Calculated properties

At the ωB97X-D3(BJ) level, gaseous Si(N(CH3)2)(NH2)3 shows a net dipole moment of 0.53 D.
At the ωB97X-D3(BJ) level, gaseous Ru(C2H5)Cl(CO)3 shows a net dipole moment of 4.21 D.
According to rev-vdW-DF2, gaseous Re(C8H7)(CO)3 (C8H7 has SMILES C1=Cc2ccc[c-]2C1) (from the crystal with space group P-1, 2 formula units per primitive cell) has a permanent electric dipole moment (μ) of 5.62 D, a lowest harmonic vibrational frequency of 6 cm^-1 and a d_avg(Re–C) of 2.173 Å.
At the ωB97X-D3(BJ) level, gaseous Ta(N(CH3)2)(CH3)2Cl2 shows a net dipole moment of 3.00 D.
According to ωB97X-D3(BJ), gaseous PtH(GeH3)(CH3)2 (remark: a species has a lower, rearranged form) has a net dipole moment of 0.96 D.
According to ωB97X-D3(BJ), gaseous GeCl(NH2)3 has a net dipole moment of 0.41 D.
According to rev-vdW-DF2, gaseous Cr(C10H16Si)(CO)3 (C10H16Si has SMILES Cc1ccc([Si](C)(C)C)cc1) (from the crystal with space group P21/c, 4 formula units per primitive cell) has a permanent electric dipole moment (μ) of 5.94 D and a d_avg(Cr–C) of 2.085 Å.
According to ωB97X-D3(BJ), gaseous NbF2I3 has a net dipole moment of 0.00 D.
At the ωB97X-D3(BJ) level, gaseous Sc(NH2)3 shows a net dipole moment of 0.00 D.
At the ωB97X-D3(BJ) level, gaseous RhH2(hfac)(CO)2 (hfac: hexafluoroacetylacetonate) shows a net dipole moment of 2.42 D.
According to ωB97X-D3(BJ), gaseous V(SiHCl2)Cl3 has a net dipole moment of 0.76 D.
At the ωB97X-D3(BJ) level, gaseous Ga(C2H5)2(CH3S) shows a net dipole moment of 1.99 D.
At the ωB97X-D3(BJ) level, gaseous Ru(CH2CHCH2)2(SiH3)2 shows a net dipole moment of 3.54 D.